Calculated properties

[DFT (r2SCAN)] low-density a-InGaZnO₄ (ρ = 4.75 g/cm³), Zn atom (bonded to 3 O; 2.56 Å from the defect) at an O vacancy holding two H (charge +2; as one H on metal and a hydroxyl; the missing O was bonded to 1 Ga and 2 Zn; nearest metals Ga at 1.8 Å, Zn at 2.5 Å, Zn at 2.8 Å, In at 3.1 Å and Ga at 3.7 Å) (remark: such values missed their lab check; a learned potential made the glass): quadrupole coupling C_Q of ⁶⁷Zn = 54.2 MHz, field-gradient asymmetry η = 0.32